Simulation summary

Calculations on La3ZnIn in Cmcm with r2SCAN meta-GGA yield an electrons per atom (filled shells, In 5s) of 1.2, a band centre from the Fermi level (filled shells, In 5s) of -5.41 eV, an electrons per atom (filled shells, In 5p) of 2.2 and a band centre from the Fermi level (filled shells, In 5p) of -1.39 eV. As measured, PbWO4 (P21/c) has a refractive index of 2.27 (raspite, at 589 nm). As measured, PbWO4 (I41/a) has an electronic permittivity of 4.3 (single crystal, in the basal plane, 293 K, infrared reflectivity oscillator fit). As measured, PbWO4 (stolzite, I41/a) has a size of the birefringence of 0.08 (at 589 nm). Calculations on raspite (PbWO4) with r2SCAN shifted to the HSE06 gap yield a refractive index at long wavelengths of 2.21, an electronic permittivity of 4.87, a refractive index at 589 nm of 2.28, a birefringence at long wavelengths of 0.090, a birefringence at 589 nm of 0.104 and a Abbe number of 22. With r2SCAN meta-GGA, we obtain for cubic YbAl3 in Pm-3m, no. 221 a plasma frequency of 4.27 eV, a rms Fermi velocity of 5.32 ×10⁵ m/s and a resistivity times mean free path of 14.9 ×10⁻¹⁶ Ω m². Calculations on cubic Ag7Au in Fm-3m, no. 225 with r2SCAN meta-GGA yield a bulk modulus of 109 GPa. Calculations on rhombohedral LiZn4As3 in R-3m, no. 166 with r2SCAN meta-GGA yield an electron density of states mass of 1.1 m_e, an effective density of conduction states at 300 K of 2.8e+19 per cm³, a distance to the next conduction band of 1.07 eV, a hole mass of 0.56 m_e, a hole density of states mass of 1.0 m_e and an effective density of valence states at 300 K of 2.5e+19 per cm³. With r2SCAN meta-GGA, we obtain for Ni4Cu4Ga in I4/mmm a states at the Fermi level of 0.53 per eV per atom. With r2SCAN+U, we obtain for tetragonal Rb2SrU2O7 in I4/mmm, no. 139 an electron mass (in the ab plane) of 3.2 m_e. Calculations on orthorhombic SrCo2O4 in Pmmn, no. 59 with r2SCAN+U shifted to the HSE06 gap yield an onset of direct absorption at 1 per μm of 4.15 eV, a calculated onset above band gap of 0.14 eV, an onset of direct absorption at 10 per μm of 4.38 eV, a direct absorption at 589 nm of 0.00 per μm and an efficiency of an ideal solar cell 0.5 μm thick by direct absorption of 0.0 %. Calculations on orthorhombic Ca2Ni2GaC in Immm, no. 71 with r2SCAN meta-GGA yield a states at the Fermi level per eV per atom of its element (Ca 3d) of 0.19, a states at the Fermi level per eV per atom of its element (Ni 3d) of 0.49, a states at the Fermi level per eV per atom of its element (Ga 4s) of 0.019, a states at the Fermi level per eV per atom of its element (Ga 4p) of 0.38 and a states at the Fermi level per eV per atom of its element (C 2p) of 0.45. With r2SCAN meta-GGA, we obtain for monoclinic Pd2Au8In in C2/m, no. 12 a unscreened plasma energy of free electrons of 7.19 eV, a least unscreened plasma energy over polarisations of 6.93 eV, a plasmonic quality −ε1/ε2 at 633 nm of 0.71, a sunlight absorbed by an opaque piece of 28 %, a daylight through a 10 nm film of 34 % and a width of hyperbolic range of 0.00 eV. With r2SCAN meta-GGA, we obtain for hexagonal Sc2Pt12Ge7 in P-6, no. 174 a states at the Fermi level per eV per atom of its element (Sc 3d) of 0.53, a states at the Fermi level per eV per atom of its element (Pt 5d) of 0.18, a states at the Fermi level per eV per atom of its element (Ge 4s) of 0.035 and a states at the Fermi level per eV per atom of its element (Ge 4p) of 0.21. With r2SCAN meta-GGA, we obtain for orthorhombic Y3GaSi in Cmmm, no. 65 an energy of formation of -0.71 eV/atom. Calculations on tetragonal Y5CSe4 in I4/m, no. 87 with r2SCAN meta-GGA yield a shear modulus of 50.1 GPa, a Young's modulus of 125 GPa, a Poisson ratio of 0.25, a density of 5.67 g/cm³, a hydrostatic bulk modulus of 82.2 GPa and a universal anisotropy index of 0.61. With r2SCAN meta-GGA, we obtain for orthorhombic Y2Pt4Al5 in Fmmm, no. 69 an elastic constant (C11) of 233 GPa, an elastic constant (C12) of 82.6 GPa, an elastic constant (C13) of 96.1 GPa, an elastic constant (C22) of 195 GPa, an elastic constant (C23) of 104 GPa and an elastic constant (C33) of 236 GPa. With r2SCAN meta-GGA, we obtain for orthorhombic Sr2MnMoN4 in Pmmn, no. 59 a volume of 15.9 Å³/atom. With r2SCAN+rVV10, we obtain for NaEu4S5 in I4/m a nearest neighbours (Eu–S) of 2.87 Å and a nearest neighbours (Na–S) of 2.90 Å.